formula & space group & functional & ΔEf [eV atom⁻¹] \\
\hline
Hf4Co2In4Sn & P2/m & r²SCAN & -0.34 \\